InGaZnO4 in the amorphous phase, O atom (bonded to 2 In, 1 Ga and 1 Zn at 1.86 to 2.27 Å), defect-free, melt-quenched sample 1 by LAK on r2SCAN geometries (remark: such values missed their lab check; a learned potential made the glass) => ¹⁷O NMR quadrupolar coupling parameter C_Q 1.73 MHz